Calculated properties

hybrid DFT (HSE06) gives Se_{Si}–O_{i} in diamond cubic elemental silicon (charge +1, spin 1/2, about Cs symmetry, nucleus: Se with 4 Si at 2.43 to 2.59 Å, part of the defect, 2.59 Å from the atom with the most spin) (remark: probably depends on the cell's size; the isotropic part lacks core polarization; in a test radical the isotropic part was over 25% off the all-electron value) a smallest-magnitude principal value of the ⁷⁷Se hyperfine tensor of 1525 MHz, a principal value of A(⁷⁷Se) of intermediate magnitude of 1548 MHz and a largest-magnitude principal Se-77 HFCC of 1564 MHz.